DFT results

According to r²SCAN+rVV10, the band of the O-H stretch of OH bonded to Hf and Zr (one mode per cell) at the reacting site after the step Hf-O-H* + Zr(NMe2)4 → Hf-O-Zr(NMe2)3* + HNMe2 (earlier: HfCl4 binds at O-H and loses Cl as HCl, then H2O replaces the grafted group's Cl with OH, releasing HCl (three times)) on α-cristobalite SiO2(101) with 4.9 single silanols per nm² (1.6 nm² cell) (remark: not checked against measurements; the product may have lower forms) has an IR intensity per cell with the field normal to the surface of 1.4 km/mol.